{"formula": "gas-phase dissociation SiH2(vinyl)⁺ → SiH(vinyl)⁺ + H", "xc": "ωB97M-V//ωB97X-D3(BJ)", "remark": "not checked against measurements", "dissociation energy at 0 K [eV]": 3.91}
{"formula": "the gas-phase dissociation AlCl2(NH3)⁺ → AlCl2⁺ + NH3", "xc": "ωB97M-V//ωB97X-D3(BJ)", "remark": "not checked against measurements", "dissociation energy at 0 K [eV]": 2.86}
{"formula": "Co(CO)2(NO)⁻ + CO dissociation channel of gas-phase Co(CO)3(NO)⁻", "xc": "ωB97M-V//ωB97X-D3(BJ)", "remark": "not checked against measurements; spin-contaminated", "dissociation energy at 0 K [eV]": 0.76}
{"formula": "gas-phase dissociation HfCpMe2⁺ → HfMe2 + Cp⁺", "xc": "ωB97M-V//ωB97X-D3(BJ)", "remark": "not checked against measurements; the spin-orbit correction may lower a closed shell slightly too much", "dissociation energy at 0 K [eV]": 6.82}
{"formula": "gas-phase dissociation SiCl3(NEt2)⁺ → SiCl2(NEt2) + Cl⁺", "xc": "ωB97M-V//ωB97X-D3(BJ)", "remark": "not checked against measurements", "dissociation energy at 0 K [eV]": 9.44}
{"formula": "gas-phase dissociation HfCl3(acac)⁻ → HfCl2(acac)⁻ + Cl", "case": "acac: acetylacetonato", "xc": "ωB97M-V//ωB97X-D3(BJ)", "remark": "not checked against measurements; a ground state's spin is unsure", "dissociation energy at 0 K [eV]": 5.30}
{"formula": "reaction MoCl2(NH2)⁺(g) → MoCl2(g) + NH2⁺(g)", "xc": "ωB97M-V//ωB97X-D3(BJ)", "remark": "not checked against measurements", "dissociation energy at 0 K [eV]": 6.40}
{"formula": "Cl⁻ + GeH3 dissociation channel of isolated GeH3Cl⁻", "xc": "ωB97M-V//ωB97X-D3(BJ)", "remark": "not checked against measurements", "dissociation energy at 0 K [eV]": 0.68}
{"formula": "PO⁺ formation from gaseous PO2⁺ by neutral loss of O", "xc": "ωB97M-V//ωB97X-D3(BJ)", "remark": "not checked against measurements", "dissociation energy at 0 K [eV]": 2.61}
{"formula": "the gas-phase dissociation C2H5Br⁻ (in loosely held pieces) → CH2Br⁻ + CH3", "case": "parent molecule: bromoethane", "xc": "ωB97M-V//ωB97X-D3(BJ)", "remark": "not checked against measurements", "dissociation energy at 0 K [eV]": 3.44}
{"formula": "gas-phase dissociation AlMe3(NMe3)⁺ → AlMe3 + NMe3⁺", "xc": "ωB97M-V//ωB97X-D3(BJ)", "remark": "not checked against measurements", "dissociation energy at 0 K [eV]": 1.07}
{"formula": "gas-phase dissociation GaH(OH2)⁻ (in loosely held pieces) → Ga(OH2)⁻ (as loosely held pieces) + H", "xc": "ωB97M-V//ωB97X-D3(BJ)", "remark": "not checked against measurements", "dissociation energy at 0 K [eV]": 2.72}
{"formula": "gas-phase dissociation Sn(O)Me2⁺ → SnMe2⁺ + O", "xc": "ωB97M-V//ωB97X-D3(BJ)", "remark": "not checked against measurements; the ion is at best metastable", "dissociation energy at 0 K [eV]": 3.08}
{"formula": "dissociation of gas-phase MgCl⁺ into Mg⁺ and Cl", "xc": "ωB97M-V//ωB97X-D3(BJ)", "remark": "not checked against measurements", "dissociation energy at 0 K [eV]": 3.13}
{"formula": "gas-phase dissociation RhCp(CO)(NMe3)⁺ → RhCp(NMe3)⁺ + CO", "xc": "ωB97M-V//ωB97X-D3(BJ)", "remark": "not checked against measurements", "dissociation energy at 0 K [eV]": 1.50}
{"formula": "dissociation of gaseous CH4⁺ into CH3 and H⁺", "xc": "ωB97M-V//ωB97X-D3(BJ)", "remark": "not checked against measurements", "dissociation energy at 0 K [eV]": 5.44}
{"formula": "gas-phase dissociation F3NO⁺ (in loosely held pieces) → NF3⁺ + O", "xc": "ωB97M-V//ωB97X-D3(BJ)", "remark": "not checked against measurements", "dissociation energy at 0 K [eV]": 2.86}
{"formula": "the gas-phase dissociation ScEtCl2⁺ → ScEtCl⁺ (rearranged) + Cl", "xc": "ωB97M-V//ωB97X-D3(BJ)", "remark": "not checked against measurements", "dissociation energy at 0 K [eV]": 3.01}
{"formula": "gas-phase dissociation SnH2(OMe2)⁻ (in loosely held pieces) → SnH(OMe2)⁻ (as loosely held pieces) + H", "xc": "ωB97M-V//ωB97X-D3(BJ)", "remark": "not checked against measurements", "dissociation energy at 0 K [eV]": 2.67}
{"formula": "the gas-phase dissociation AlF2(NH2)⁺ → AlF(NH2) + F⁺", "xc": "ωB97M-V//ωB97X-D3(BJ)", "remark": "not checked against measurements", "dissociation energy at 0 K [eV]": 14.05}
{"formula": "cleavage of free Ir(CO)(NO)⁺ into Ir(NO) and CO with the charge remaining on Ir(NO)", "xc": "ωB97M-V//ωB97X-D3(BJ)", "remark": "not checked against measurements; unsure, as CCSD(T) disagrees; includes a large, rough spin-orbit shift; the double hybrid and the other functionals disagree", "dissociation energy at 0 K [eV]": 1.85}
{"formula": "N loss from gas-phase CF3CN⁺ to give rearranged CF3C⁺", "case": "parent molecule: trifluoroacetonitrile", "xc": "ωB97M-V//ωB97X-D3(BJ)", "remark": "not checked against measurements", "dissociation energy at 0 K [eV]": 4.05}
{"formula": "the gas-phase dissociation MgCl(OH)⁻ → MgCl⁻ + OH", "xc": "ωB97M-V//ωB97X-D3(BJ)", "remark": "not checked against measurements", "dissociation energy at 0 K [eV]": 3.60}
{"formula": "the gas-phase dissociation PO2H⁻ → PO2⁻ + H", "xc": "ωB97M-V//ωB97X-D3(BJ)", "remark": "not checked against measurements", "dissociation energy at 0 K [eV]": 1.17}
{"formula": "the gas-phase dissociation GaMe2(tBu)⁺ → GaMe(tBu)⁺ + CH3", "xc": "ωB97M-V//ωB97X-D3(BJ)", "remark": "not checked against measurements", "dissociation energy at 0 K [eV]": 1.42}
{"formula": "gas-phase dissociation Si(NMe2)(OMe)⁺ → Si(NMe2) + OCH3⁺ (rearranged)", "xc": "ωB97M-V//ωB97X-D3(BJ)", "remark": "not checked against measurements", "dissociation energy at 0 K [eV]": 3.66}
{"formula": "ReF⁺ formation from gaseous ReOF⁺ by neutral loss of O", "xc": "ωB97M-V//ωB97X-D3(BJ)", "remark": "not checked against measurements", "dissociation energy at 0 K [eV]": 5.60}
{"formula": "cleavage of free LaCl2(NCO)⁺ into LaCl2 and NCO with the charge remaining on LaCl2", "xc": "ωB97M-V//ωB97X-D3(BJ)", "remark": "not checked against measurements", "dissociation energy at 0 K [eV]": 1.26}
{"formula": "gas-phase dissociation AlMe2(OMe)⁺ → AlMe2⁺ + OCH3", "xc": "ωB97M-V//ωB97X-D3(BJ)", "remark": "not checked against measurements", "dissociation energy at 0 K [eV]": 1.98}
{"formula": "the gas-phase dissociation BH2(vinyl)⁻ → BH(vinyl)⁻ (rearranged) + H", "xc": "ωB97M-V//ωB97X-D3(BJ)", "remark": "not checked against measurements", "dissociation energy at 0 K [eV]": 2.43}
{"formula": "the gas-phase dissociation NbOCl2⁻ → NbOCl⁻ + Cl", "xc": "ωB97M-V//ωB97X-D3(BJ)", "remark": "not checked against measurements; a ground state's spin is unsure", "dissociation energy at 0 K [eV]": 5.35}
{"formula": "gas-phase dissociation PhNMe2⁺ → Ph + NMe2⁺", "case": "parent molecule: N,N-dimethylaniline", "xc": "ωB97M-V//ωB97X-D3(BJ)", "remark": "not checked against measurements; a ground state's spin is unsure; the ion is taken intact, though it has a lower isomer", "dissociation energy at 0 K [eV]": 5.70}